{"compound": "SrZnHf2N4", "space_group": "Cmcm", "method": "r2SCAN meta-GGA", "C44 [GPa]": 96.3, "C55 [GPa]": 109, "C66 [GPa]": 75.6}
{"compound": "Ca₂MgPt₂Al₃", "space_group": "Cm, #8", "method": "r2SCAN meta-GGA", "C11 [GPa]": 79.6, "C12 [GPa]": 32.8, "C13 [GPa]": 31.0, "C22 [GPa]": 135, "C23 [GPa]": 67.5, "C33 [GPa]": 113}
{"compound": "Sr₂Zn₄GaSi₃", "space_group": "P-4m2, #115", "method": "r2SCAN meta-GGA", "C11 [GPa]": 112, "C13 [GPa]": 39.8, "C33 [GPa]": 141, "C44 [GPa]": 31.1, "C66 [GPa]": 43.8}
{"compound": "Sc₄Ir₃Pd", "space_group": "P4/mmm, #123", "method": "r2SCAN meta-GGA", "C11 [GPa]": 243, "C12 [GPa]": 103, "C13 [GPa]": 153, "C33 [GPa]": 180, "C44 [GPa]": 74.7, "C66 [GPa]": 51.3}
{"compound": "Ti2MnCoIr2Al2", "space_group": "P-4m2", "method": "r2SCAN meta-GGA", "C11 [GPa]": 327, "C12 [GPa]": 64.3, "C13 [GPa]": 143, "C33 [GPa]": 203, "C44 [GPa]": 134, "C66 [GPa]": 56.3}
{"compound": "Y₇Al₂Te₂", "space_group": "Imm2, #44", "method": "r2SCAN meta-GGA", "C44 [GPa]": 27.9, "C55 [GPa]": 44.5, "C66 [GPa]": 47.9}
{"compound": "C₈H₇N₃O₄", "space_group": "P-1, #2", "method": "r2SCAN+rVV10", "C45 [GPa]": 5.3, "C46 [GPa]": 3.6, "C56 [GPa]": -2.9}
{"compound": "SrV₆O₁₁", "space_group": "Cc, #9", "method": "r2SCAN+U", "C46 [GPa]": 0.9}